Calculated properties

## RbCo3O6 (C2/m), +1% biaxial strain in the (010) plane
HSE06 results
remark: doubtful: the run may have ended in a false, metastable or unconverged electronic or spin state
highest spin moment of any atom: 1.042 μ_B

## MgHg2STe2 (Cm), at 0.5 GPa
HLE16 results
computed band gap: 0.9 eV

## Ga₄B₃As₇ (R3)
r²SCAN results
computed band gap: 1.4 eV

## NpB₁₂ (Fm3̄m)
HSE06 results
volume per atom: 8 Å³/atom